First-principles data

At the r2SCAN meta-GGA level, MgTe in #186 (pressure: 4.5 GPa) shows an average electron effective mass of 0.37 m₀.
According to DFT-LDA, Ge₄S₂SeTe in #6 (+2% equibiaxial strain in (001)) has an average electron effective mass of 0.21 m₀.